According to DD-r2SCAN, C replacing O in monoclinic Ga2O3 (on O bonded to 4 Ga at 2.01 Å on average, magnetization 1 μB per cell at charge -1 and 0 μB per cell at charge -2, not the lowest-energy form at charge -1) has a mass-weighted lattice relaxation ΔQ between the -1 and -2 charge states of 2.26 amu^½ Å and a maximum atomic displacement between charge states -1 and -2 of 0.13 Å.
At the HSE06 level, Ru replacing Hf in monoclinic HfO2 (net spin moment: 1 μB for charge -3, 0 μB for charge -4, metastable defect configuration for charge -3) (remark: one charge is never the lowest (negative U)) shows a mass-weighted lattice relaxation ΔQ between the -3 and -4 charge states of 9.27 amu^½ Å and a maximum atomic displacement between charge states -3 and -4 of 0.94 Å.
At the HISS level, Li replacing Zn in InGaZnO4 (P2/m, no. 10) (ordered cations, spin moment of 2 μB in the +1 charge state and 1 μB in the 0 charge state) shows a mass-weighted lattice relaxation ΔQ between the +1 and 0 charge states of 3.00 amu^½ Å and a maximum atomic displacement between charge states +1 and 0 of 0.17 Å.
At the DD-r2SCAN level, a nitrogen–silicon divacancy (V_{N}–V_{Si}) in β-Si3N4 (on N bonded to 3 Si at 1.74 Å on average, magnetization 1 μB per cell at charge 0 and 0 μB per cell at charge -1, not the lowest-energy form at charge 0) shows a mass-weighted lattice relaxation ΔQ between the 0 and -1 charge states of 0.96 amu^½ Å and a maximum atomic displacement between charge states 0 and -1 of 0.10 Å.
According to HISS, a C–H defect pair (C_{i}–H_{i}) in c-Si (net magnetization 1 μB (q = 0), 0 μB (q = -1)) has a mass-weighted lattice relaxation ΔQ between the 0 and -1 charge states of 2.43 amu^½ Å and a maximum atomic displacement between charge states 0 and -1 of 0.34 Å.
According to HISS, a Sn–vacancy defect pair (Sn_{Ga}–V_{Ga}) in wurtzite GaN (P6_3mc, no. 186) (net magnetization 2 μB (q = 0), 1 μB (q = -1)) has a mass-weighted lattice relaxation ΔQ between the 0 and -1 charge states of 1.76 amu^½ Å and a maximum atomic displacement between charge states 0 and -1 of 0.11 Å.
At the HSE06 level, an interstitial Na atom in α-quartz SiO2 (P3_221, no. 154) (net spin moment: 1 μB for charge 0, 0 μB for charge -1, metastable defect configuration for charge 0) (remark: one charge is never the lowest (negative U)) shows a mass-weighted lattice relaxation ΔQ between the 0 and -1 charge states of 8.02 amu^½ Å and a maximum atomic displacement between charge states 0 and -1 of 0.59 Å.
According to HSE06, a Ga–vacancy defect pair (Ga_{Si}–V_{C}) in 4H-SiC (P6_3mc, no. 186) (Si on h and C on k, m = 1 μB at charge 0, m = 0 μB at charge -1, q = 0 in a metastable configuration) has a mass-weighted lattice relaxation ΔQ between the 0 and -1 charge states of 2.14 amu^½ Å and a maximum atomic displacement between charge states 0 and -1 of 0.17 Å.
At the HSE06 level, an O vacancy near the interface of monoclinic HfO2(001) on amorphous SiO2 (1.9 Å into the amorphous SiO2 from interface 2, at a site bonded to 2 Si) (remark: one site in one model; a metastable level; a nearby site is lower; a lower state of another sort isn't counted; this method missed its lab check; includes rebonding) shows a 1D configuration coordinate offset ΔQ, charge states +2/+1 of 18.1 amu^½ Å.